Computed values

When ThSmN2 (space group R-3m, No. 166) is calculated with GGA-PBEsol, the energy to lift an f electron into the empty bands, in the Hubbard-I limit is 5.1 eV.
When Zn3Pr2Ge6 (space group Cmcm, No. 63) is calculated with GGA-PBEsol, the energy to lift an f electron into the empty bands, in the Hubbard-I limit is 4.0 eV.